Formula; Symmetry; Case; Functional; Remark; Result
SiO₂; Cc; Al_Si, site 4a at 0 0.13 0, in the growth that favours it most; r2SCAN with HSE06 band edges; further charges may be stable; formation energy (EF = Eg/2) 0.63 eV
UReC2; Pnma; (001) surface, ending in C over U; r²SCAN; -; mean of the two principal surface stresses (tension positive) -0.2 N/m
BaSrMgSbP; Cmc21; (130) surface, ending in Sr over Mg, from the bulk band edges; HSE; -; electron affinity χ 1.98 eV
Zn7P10; Fdd2; -; r2SCAN with HSE06 band edges; -; "p-type pinning level above the valence band edge 0.48 eV; n-type pinning energy below the conduction band minimum 0.33 eV"